[DFT (LDA)] Co2Cu2Al (I4/mmm): DOS within ~0.2 eV of EF = 1.111 states/eV per atom, electron spin polarization in an energy window around EF = -55.23 %, maximum local spin moment = 0.517 Bohr magnetons
[r2SCAN+D3(BJ)] VNIBr3 (P-1) (remark: doubtful: it relaxed to a cell whose proportions differ from the given one's by over 8%): atomic volume = 29.1 Å³/atom
[DFT (r2SCAN)] ordered K₀.₅Li₀.₅O (#194): static dielectric constant κ = 7.1
[DFT (r2SCAN)] BaLaCd2Zn2 (P-3m1), on the lattice of BaLaAu2Zn2: mean nearest-neighbor separation = 2.906 Å, mean distance between the cadmium site and the 3 closest atoms = 2.676 Å